Computed values

In2O3 in the amorphous state, In atom (bonded to 5 O; 3.42 Å from the defect) at an O vacancy with one H 2.5 Å away (charge -1; as H on metal; the missing O was bonded to 3 In; the metals nearest to the vacant site are In at 1.7 Å, In at 2.0 Å, In at 2.5 Å, In at 3.3 Å and In at 4.0 Å)
functional: HSE06 on r²SCAN geometries
remark: such values missed their lab check, which had only other elements; a learned potential made the glass; it may ionize in a larger cell; metals trap two of the electrons, and in HSE06 such forms are almost never as stable as charge +1
quadrupole coupling C_Q of ¹¹⁵In: 329 MHz

transition state of the gas-phase abstraction Ir(Me-amd)(CO)2 + Cl → Ir(CH3NC(CH3)NCH2)(CO)2 + HCl, doublet path; Me-amd: N,N'-dimethylacetamidinate
functional: ωB97X-D3(BJ)
magnitude of the imaginary frequency: 532 cm-1
Ir-Cl distance (additional bond between the two reactants): 3.25 Å
Ir-Cl Mayer bond order (additional bond between the two reactants): 0.21
N-Cl distance (additional bond between the two reactants): 3.06 Å
N-Cl Mayer bond order (additional bond between the two reactants): 0.13
total Hirshfeld charge on the first reactant's atoms: 0.39 e

CH2CO* on Al/Ru-terminated RuAl(110)
functional: detailed balance with unit sticking on rev-vdW-DF2
remark: this method missed its lab check on binding energies; some starts fell apart, so it may be short-lived
log10 of the desorption rate constant in s⁻¹ (200 °C): -4.2
log10 of the desorption rate constant in s⁻¹ (300 °C): -0.4
log10 of the desorption rate constant in s⁻¹ (400 °C): 2.3

single Zr adatom at a B-type step on Zr(0001)
functional: RPBE
remark: the same calculation in r2SCAN+rVV10 missed its lab check on metal adatoms; the program warned about an electronic state; the slab's magnetism may be an artefact
adsorption energy at the step's foot, from the free atom (negative if bound): -5.478 eV

TaAl3 [I4/mmm], D022 structure, under a constant hydrostatic pressure of 4 GPa, in tension along [001], other stresses relaxed, stress and strain counted from the hydrostatic state
functional: r2SCAN
remark: past the first instability in r2SCAN
true tensile stress (at 17.5% tensile strain): 34.5 GPa
true tensile stress (at 20% tensile strain): 36.1 GPa
true tensile stress (at 22.5% tensile strain): 37.2 GPa
true tensile stress (at 25% tensile strain): 37.6 GPa
true tensile stress (at 27.5% tensile strain): 37.6 GPa
true tensile stress (at 30% tensile strain): 37.1 GPa

P-for-Si substitution at the (114)[1-10] symmetric tilt grain boundary in WSi2 with the C11b structure, substituting for Si 1.7 Å from the boundary plane, one solute atom per 0.82 nm²
functional: r2SCAN
remark: not checked against measurements
segregation energy from a substitutional site in bulk WSi2 (negative if bound): -0.35 eV

H-passivated Si0.25Ge0.75(001)-2×1, except at the reaction site, pseudomorphic to Si with −3.0% in-plane strain, reaction Ge2H6(g) → GeH3* + GeH3* (dissociative adsorption) at the two atoms of one dimer (bare Si and bare Si), 2.36 nm² cell
functional: transition-state theory on rev-vdW-DF2//r²SCAN+rVV10
remark: r2SCAN+rVV10 missed its lab check on barriers; a lower path may exist; one random arrangement of the alloy
log10 of the rate of crossing the barrier in s⁻¹ (from the gas at 1 Torr, per free site, 300 °C): -0.5
log10 of the rate of crossing the barrier in s⁻¹ (from the gas at 1 Torr, per free site, 400 °C): -0.2
log10 of the rate of crossing the barrier in s⁻¹ (from the gas at 1 Torr, per free site, 500 °C): 0.0
log10 of the rate constant of crossing the barrier in s⁻¹ (from the adsorbed state, 300 °C): 6.7
log10 of the rate constant of crossing the barrier in s⁻¹ (from the adsorbed state, 400 °C): 7.5
log10 of the rate constant of crossing the barrier in s⁻¹ (from the adsorbed state, 500 °C): 8.1

Si-Si bond oxidation of SiF3-Si(SiH3)2GeH3 (SiGe cluster model) by HO2⁻ in aqueous solution, 3 further explicit waters, etchant at 1 mol/L, multistep oxidation
functional: r²SCAN-D4/SMD//B3LYP-D4
remark: this method missed its lab check; the change with temperature is unreliable
log10 of the Eyring rate per bond in s⁻¹ (80 °C, 1 mol/L of etchant): 7.8

SiO2(101) surface in the α-cristobalite phase with a silanol number of 4.9 OH/nm² (single silanols), etch step (*O)3Si(SH) + HF(g) + H2O(g) → (*O)2SiF(SH) + *OH + H2O(g) (HF breaking the Si-O back bond, with H2O as the proton's relay), 1.63 nm² cell
functional: HSE06-D3(BJ)//r²SCAN+rVV10 with a CCSD(T) cluster correction
remark: r2SCAN+rVV10 missed its lab check on barriers
reverse barrier (from the adsorbed products): 0.27 eV

wurtzite AlN with B on 12.5% of the cation sites and Gd on 12.5% of the cation sites, stress-free, one quasi-random Al36B6Gd6N48 cell, uniform polarization reversal through the layered hexagonal structure
functional: LDA
remark: the same calculation in r2SCAN+rVV10 missed its lab check; real films switch at far lower fields
intrinsic coercive field from the path's steepest slope (forward): 55.4 MV/cm
intrinsic coercive field from the path's steepest slope (backward): 47.0 MV/cm

Mg substitution for Si at the (011) TB in MnP-type NiSi, most stable site, one solute atom per 0.66 nm²
functional: r2SCAN
shortest Mg-Ni distance from the solute: 2.44 Å
shortest Mg-Si distance from the solute: 2.72 Å
Bader charge of the Mg solute: 1.58 e
Voronoi volume of the Mg solute: 14.1 Å³

Ti diffusion along the Σ5 twist grain boundary on the (001) plane of fcc Al
functional: PBEsol
remark: the same calculation in r2SCAN missed its lab check; may depend on the cell's width
activation energy including any defect formation (along [310]): 1.74 eV
activation energy in the easiest direction minus the bulk's: -0.53 eV
activation energy in the easiest direction minus the bulk's, plus the segregation energy: -0.75 eV

reaction Al(C2H5)3* → Al(C2H5)2* + C2H5* on Al/Ni-terminated NiAl(110) precovered with 3.0 Me-amd per nm², 1.64 nm² cell, Me-amd: N,N'-dimethylacetamidinate
functional: r²SCAN+rVV10//rev-vdW-DF2
remark: the same calculation in rev-vdW-DF2 missed its lab check on clean surfaces' barriers; the barrier may be too high, as the path starts above the reactants' lowest state; it binds differently on the clean surface; the clean surface's cell may differ in width
energy of the transition state less that on the clean surface, both relative to the gas: 1.91 eV

a-SiOCN (11 at.% H, Si40O40N18C10H14 supercell), reaction Si-N + CH3OH → Si-OCH3 + H-N of one molecule with one Si-N bond, at one 1.72 Å bond picked for a low transition state, with the attacked Si bonded to 1 O and 3 N, and the leaving N to 1 H and 2 Si at angles of 116° and 116° to the bond
functional: PBE0-D3(BJ) on r²SCAN+rVV10 geometries
remark: the glass is a bond-switching model
theoretical gap of the cell at Γ (before the molecule comes): 6.04 eV
theoretical gap of the cell at Γ (with the molecule beside it, before it reacts): 6.07 eV

2H-MoTe2 [P63/mmc], F on Te's site
functional: HSE06
distance from the F atom to its nearest neighbour, Mo (charge 0): 2.16 Å
displacement of the F atom from the lattice site (charge 0): 0.68 Å

thermal ALD growth of ScSi on Sc,Si-terminated ScSi (010) (c < a < b) with ScCl3 as the first reactant and SiH2Cl2 as the second, doses: 10 Pa for 2 s then 100 Pa for 10 s, with 5 s purges
functional: a mean-field microkinetic model on optB88-vdW//rev-vdW-DF2 (worse than guessing on published processes)
remark: this model missed its lab check; the model has no silicide that is richer in Si; saturation is unsure, as dense layers rebuild the surface; no growth of ScSi; that may be false, as this functional puts deposition too far uphill
net Sc growth per cycle (100 °C): 0.00 atoms/nm²
net Sc growth per cycle (200 °C): 0.00 atoms/nm²
net Sc growth per cycle (300 °C): 0.00 atoms/nm²
net Sc growth per cycle (400 °C): 0.00 atoms/nm²

sinoite (disilicon dinitride oxide), boron dopant on a silicon site next to oxygen on the nitrogen site (B_Si–O_N), in its lowest form at each charge
functional: HSEsol
remark: the pair may not be bound; not checked against measurements
lowest principal value of the elastic dipole (positive if it expands the crystal) (charge -2, Fermi level at the valence band top): -13.4 eV
middle principal value of the elastic dipole (positive if it expands the crystal) (charge -2, Fermi level at the valence band top): 4.4 eV
highest principal value of the elastic dipole (positive if it expands the crystal) (charge -2, Fermi level at the valence band top): 13.3 eV

4H-silicon carbide, magnesium dopant on a silicon site next to a fluorine interstitial (Mg_Si–F_i), 4H polytype, charge 0, Cs symmetry, local vibrational mode: the 2nd highest of 6, mainly a stretch of C-F
functional: RPBE at r²SCAN's lattice
remark: may lie within the host's longitudinal optical band
harmonic wavenumber: 954 cm-1

single S adatom on clean TaC(100)
functional: transition-state theory on r²SCAN+rVV10
remark: this method missed its lab check on barriers
rate per path of hopping in the easiest direction (25 °C): 26000 s⁻¹
rate per path of hopping in the easiest direction (100 °C): 1.1e+06 s⁻¹
rate per path of hopping in the easiest direction (250 °C): 7.7e+07 s⁻¹
rate per path of hopping in the easiest direction (400 °C): 8.3e+08 s⁻¹

gas-phase reaction MoF6 + PH3 → Mo(PH2)F5 + HF
functional: PW6B95-D3(BJ)//ωB97X-D3(BJ)
remark: the same calculation in ωB97M-V missed its lab check on transition metals' reaction enthalpies
reaction enthalpy at 298 K: 73.6 kJ/mol

CH3N(C)CH2CH(CH3)O(a) → CH3N(C)CH2C(CH3)O(a) + H(a) on the Ni(111) facet
functional: RPBE//rev-vdW-DF2
remark: not checked against measurements
reaction energy (each species adsorbed separately): 0.53 eV

Re_i in amorphous Mo2C, relaxed from the largest voids, mean over sites
functional: PBEsol on r²SCAN geometries
remark: not checked against measurements; a learned potential made the glass
solution energy (against bulk Re): 1.21 eV

amorphous In-Zn oxide (In:Zn = 5:1), O atom (bonded to 4 In; 2.93 Å from the defect) at interstitial H (charge -1; as a hydroxyl; nearest metals Zn at 2.5 Å, In at 2.6 Å, In at 2.9 Å, In at 2.9 Å and In at 3.0 Å)
functional: LAK on r²SCAN geometries
remark: such values missed their lab check; a learned potential made the glass; it may ionize in a larger cell; metals trap two of the electrons, and in HSE06 such forms are almost never as stable as charge +1
quadrupole coupling C_Q of ¹⁷O: -1.91 MHz

SnS-type Janus monolayer Pb2STe having Pb–S atoms on the top face and Pb–Te atoms on the bottom face, in a form with no polar shift, on its own relaxed lattice
functional: LDA
remark: not checked against measurements
energy relative to the polar form: 24.65 meV per 4-atom cell

amorphous Ga2O3, Ga atom (bonded to 4 O at 1.82 to 1.89 Å) (the 4th highest in coupling of 4 such), defect-free, quenched sample 8
functional: LAK on r²SCAN geometries
remark: such values missed their lab check; a learned potential made the glass
quadrupole coupling C_Q of ⁷¹Ga: -22.5 MHz

HfZrO4 [Pc], Si on Hf's site next to Sr on Hf's site, polar orthorhombic phase, Hf and Zr in alternate (001) planes, charge -1, spin 1/2, about C1 symmetry, nucleus: Sr with 8 O at 2.35 to 2.93 Å, part of the defect, 4.54 Å from the atom with the most spin
functional: r²SCAN on HSE06 geometries
remark: this charge is never the stable one
net spin on the atom (in its Voronoi cell): 0.005 electrons

bare GaN(10-10), O atom (bonded to C, and to Ga of the surface) of intact adsorbed hexafluoroacetylacetone (enol), coverage 1.01 per nm²
functional: PBEsol ΔSCF on r²SCAN+rVV10 geometries
remark: not checked against measurements; at best metastable, as a reacted form is lower
core-level O 1s binding-energy shift (relative to O bonded to C in gaseous Hhfac): -1.76 eV

the gas-phase ligand exchange SiH(N(CH3)2)3 + SiH2Cl2 → SiHCl(N(CH3)2)2 + SiH2ClN(CH3)2
functional: r²SCAN-D4//ωB97X-D3(BJ)
remark: not checked against measurements; part of the path wasn't followed, so the barrier may be higher
activation enthalpy at 298 K (from separated reactants, singlet path): 40.8 kJ/mol

iridium monosilicide [Pnma], suspended (100)-oriented film, 1.94 nm in thickness,, 21 atomic layers, both faces Si-terminated and cut 1.00 Å above the next Ir layer
functional: RPBE on rescaled r²SCAN geometries
density of states at the Fermi level: 0.433 states/(eV atom)

near-interface B interstitial in Si4O5N2/Si(001), 0.5 Å into the amorphous Si4O5N2 from interface 2, bonded to 1 O + 2 Si at charge +1, bonded to 1 N + 1 O + 1 Si at charge -1, Fermi level at the VBM of Si, against α-rhombohedral B
functional: HSE06
remark: one site in one model; includes a wider rearrangement of the stack; not checked against measurements
formation energy (charge -1): 3.55 eV

Ir(100): cyclo[C(CH2CH)CHCHCHCH]* → cyclo[C(CH2C)CHCHCHCH]* + H*
functional: rev-vdW-DF2
remark: this method missed its lab check
activation barrier from the adsorbed reactant: 0.67 eV

LaF3(0001) surface, ligand transfer F* + AlCl(CH3)2 → CH3* + AlFCl(CH3), which hands CH3 to a top La atom (originally bonded to 9 F; already with 1 CH3 in place of as many F), 1.33 nm² cell
functional: transition-state theory on HSE06-D3(BJ)//r²SCAN+rVV10
remark: r2SCAN+rVV10 missed its lab check on barriers; a higher saddle may lie on the way; a lower path may exist; the products lie above the transition state
log10 of the rate constant of crossing the barrier in s⁻¹ (from the adsorbed state, 150 °C): -12.8
log10 of the rate constant of crossing the barrier in s⁻¹ (from the adsorbed state, 250 °C): -8.0
log10 of the rate constant of crossing the barrier in s⁻¹ (from the adsorbed state, 350 °C): -4.7